We ran PBE+U on rhombohedral Li4Mn3O8 (space group R-3m, no. 166) and found that its maximum atom-resolved spin moment is 3.120 Bohr magnetons.